{"formula": "cadmium selenide", "sg": "P6₃/mmc", "case": "started as C2/m", "xc": "DFT-LDA", "shear modulus (VRH average) [GPa]": 14.89, "Young's modulus (Voigt–Reuss–Hill average) [GPa]": 41.38, "elastic stiffness coefficient c11 [GPa]": 86.02, "elastic stiffness coefficient c12 [GPa]": 70.51, "elastic stiffness coefficient c13 [GPa]": 36.60, "elastic stiffness coefficient c33 [GPa]": 102.7, "observed": "CdSe (P63mc): shear modulus = 15.3 GPa, Young's modulus = 42 GPa"}